Simulation summary

[r2SCAN+rVV10] titanium telluride (Ti₃Te₂) [No. 139]: density = 6.01 g/cm^3, energy above the lowest-energy combination of other phases = 76 meV atom⁻¹, cohesive energy E_c = 4.59 eV per atom, DOS at the Fermi level = 0.68 per eV per atom
[r2SCAN+rVV10] niobium iron cobalt antimonide (Nb₄Fe₄CoSb₄) [No. 215]: density = 8.88 g/cm^3, energy above the lowest-energy combination of other phases = 148 meV atom⁻¹, cohesive energy E_c = 4.97 eV per atom, DOS at the Fermi level = 0.28 per eV per atom
[r2SCAN] lanthanum chromium oxide (La₂CrO₆) [No. 2]: density = 5.45 g/cm^3, cohesive energy E_c = 6.18 eV per atom
[r2SCAN] erbium cobalt germanide (ErCoGe) [No. 62]: density = 9.62 g/cm^3, energy above the lowest-energy combination of other phases = -1 meV atom⁻¹, DOS at the Fermi level = 0.39 per eV per atom